DFT results

Crystal  Space group  Case  Theory  Atomic volume [Å³/atom]
BaLiCuO2  Imma, orthorhombic  (1,1) superlattice  DFT (r2SCAN)  16.2
Pd6SeS  C2/m, monoclinic  (2,2) superlattice  DFT (r2SCAN)  16.3